RPBE//r2SCAN+rVV10 predicts that the reaction H* + H* → H2(g) (recombinative desorption) at neighbouring atoms of two dimers in one row (Si-H and Si-H) on otherwise clean Si(001)-2×1, calculated in a cell of four dimers (1.18 nm² supercell) (remark: r2SCAN+rVV10 missed its lab check on barriers; a bare dimer is flat rather than buckled in some state; a state with two lone dangling bonds may have a lower, spin-polarized form; an unconfirmed saddle) has an activation energy of 2.06 eV.